At the r2SCAN+rVV10 level, Y on In's site in zinc-blende InAs (F-43m) shows a distance from the Y atom to its nearest neighbour, As (charge 0) of 2.74 Å and a displacement of the Y atom from the lattice site (charge 0) of 0.16 Å.